Computed values

formula; symmetry; theory; hole mass (harmonic mean over directions) [m_e]
Be4 Hg1 Se2 Te3; No. 160; r2SCAN; 0.359